First-principles data

Task: estimate the RPBE result for an Al_Ge center in trigonal ordered Ge0.2Si0.8C in P3m1 (substituted fraction x = 1/4).
Answer: computed widest gap near the Fermi level 1.247 eV and computed gap between filled and empty levels 0.000 eV

Task: estimate the r²SCAN result for a thin (111)-oriented layer of NbCd3 (roughly 12 angstroms thick).
Answer: work function 4.10 eV

Q: What does r²SCAN give for a Ga_Ge center (site 1 of 9) in triclinic ordered Ge0.75Si0.25 in P1 (substituted fraction x = 1/18)?
A: The computed widest gap near the Fermi level is 0.443 eV and the computed gap between filled and empty levels is 0.000 eV.

Task: estimate the PBE+D3(BJ) result for an I_Te center in trigonal ordered SnS1.5Te0.5 in P3m1 (substituted fraction x = 1/4).
Answer: substitution energy -0.86 eV

Task: estimate the r²SCAN result for the rutile-type silicon(IV) oxide(110) surface (11.9 Å thick layer).
Answer: electron affinity 3.54 eV
When SiO2 (amorphous) is measured, the electron affinity is 0.9 eV (300 K, approximate).

Q: What does PET-OMat-S (machine-learned potential) give for orthorhombic TiTa2Al9 in Fmmm?
A: The volume is 15.9 Å³ per atom.

Task: estimate the PBE0@PBE result for the 4H-carborundum(10-10) surface (film thickness: 5.3 Å, termination: H).
Answer: electron affinity 1.22 eV

Task: estimate the PET-MAD-S 1.6 (machine-learned potential) result for trigonal GaBNP in P3m1.
Answer: highest zone-centre vibration of the computed cell 852.0 cm⁻¹

Task: estimate the MACE-MPA-0 (machine-learned potential) result for monoclinic ordered In0.5Ga0.5Sb in Cm.
Answer: volume 32.8 Å³ per atom

Q: What does revPBE give for the tetragonal rutile vanadium(IV) oxide(100) surface (11.3 Å thick layer)?
A: The work function is 5.57 eV.
Experimentally, VO2 (P21/c) has a work function of 4.81 eV.

Task: estimate the GGA-PBE result for a neutral V_Al center (site 3 of 6) in monoclinic ordered Ga0.25Al0.75As in Pm (32-site supercell, all Δμ = 0 relative to the elemental phases).
Answer: formation energy 3.66 eV

Task: estimate the PET-OMAD-S (machine-learned potential) result for orthorhombic ordered RuGe0.5Si0.5 in Pmn21.
Answer: shear modulus (Hill average) 102.8 GPa and Young's modulus (Hill average) 265.8 GPa

Task: estimate the DFT-LDA result for the trigonal MnFeTe2(10-10) surface in P-3m1 (7.2 Å thick layer).
Answer: largest spin moment on one atom 3.709 μB

Q: What does GGA-PBEsol give for L12 AlFe3 in Pm-3m?
A: The lattice constant a is 3.599 Å, the density is 6.929 g/cm³, the mean distance to the nearest neighbour is 2.545 Å and the shortest distance between two atoms is 2.545 Å.
As measured, AlFe3 (Fm-3m) has a density of 6.7 g/cm³.

Q: What does DFT-LDA give for rhombohedral stannous iodide in R-3m?
A: The volume is 38.6 Å³ per atom.

Q: What does AM05 give for orthorhombic AlInPAs in I212121 (remark: doubtful: it includes the strain energy of another functional's geometry)?
A: The formation energy is -0.33 eV per atom.

Q: What does DFT-LDA give for a sheet of TiSnSe4 in P2/m (2 layers)?
A: The work function is 5.91 eV.

Q: What does HSE06@PBE give for a two-dimensional (2D) nanosheet of tetragonal anhydrous lithium hydroxide in P4/nmm (layer count 2)?
A: The computed band gap is 5.56 eV.

Q: What does GGA-PBEsol give for P substituting for Se in Na2MgSe2 in Ibam (1 in 12)?
A: The net spin moment of the cell is 0.999 μB and the largest spin moment on one atom is 0.291 μB.

Q: What does WC give for the orthorhombic W3Re(010) surface in Immm (6.6 Å thick layer)?
A: The computed band gap is 0.00 eV.
When bulk W3Re (A15, Pm-3n) is measured, the band gap is 0 eV (a metal, no gap).

Q: What does GGA-PBE give for tetragonal SrCo2As2 in I4/mmm?
A: The volume is 18.3 Å³ per atom.

Task: estimate the GGA-PBE result for trigonal CrFeS2 in P-3m1.
Answer: magnetic moment 1.50 μB per atom

Task: estimate the GGA-PBEsol result for a neutral As_Ga center in trigonal GaAl2PAs2 in P3m1 (24-site supercell, all Δμ = 0 relative to the elemental phases).
Answer: formation energy 1.98 eV

Task: estimate the GGA-PBE result for rhombohedral PbSnTe3 in R3m (remark: without LO-TO splitting).
Answer: highest zone-center phonon 151 cm⁻¹

Q: What does SevenNet-l3i5 (machine-learned potential) give for the trigonal ordered Cd0.5Hg0.5Te(11-20) surface in P3m1 (9.2 Å thick layer)?
A: The surface energy is 0.10 J/m².

Task: estimate the RPBE result for the (11-20) surface of ScAgS2 in R3m (7.4 Å film).
Answer: ionization energy 5.54 eV

Q: What does GGA-PBEsol give for a neutral As_Al center (site 4 of 6) in monoclinic Al6PAs2Sb3 in Pm (48-site supercell, all Δμ = 0 relative to the elemental phases)?
A: The formation energy is 1.56 eV.

Q: What does DFT-LDA give for a C_P center (site 1 of 2) in monoclinic Pb2Ti2P3F3 in P2/m (substituted fraction x = 1/9)?
A: The substitution energy is 2.31 eV.

Task: estimate the WC result for the (11-20) surface of GaAlP2 in R3m (11.7 Å film).
Answer: electron affinity 4.24 eV

Q: What does GGA-PBEsol give for tetragonal ScGaP2O8 in P-4?
A: The bulk modulus is 17 GPa.

Task: estimate the GGA-PBEsol result for Ga4AlAs5 in I-4.
Answer: formation energy -0.33 eV per atom

Task: estimate the GGA-PBEsol result for vanadium on the Hf site in a sheet of hafnium(IV) selenide (substituted fraction x = 1/12).
Answer: lattice constant a 3.669 Å, height between the outermost atoms 3.192 Å, mean distance from the doped site to its 6 nearest neighbours 2.551 Å and change in area per atom -2.263 %